hydroxylated wurtzite ZnO(0001) (5.6 bridging OH/nm²), surface O atom (bonded to Zn, and to Cl of the adsorbate; 0.7 Å above the adsorbate-free surface's top heavy atom) beside reacted ClF3 (split into ClF2 (on O and Zn) and F (on Zn)), coverage 0.92 per nm² by r2SCAN+rVV10 (remark: the slab has an unscreened polarization field; other products may be lower) → d_O-Zn 2.09 angstrom, O–Cl bond length to the adsorbate 1.53 angstrom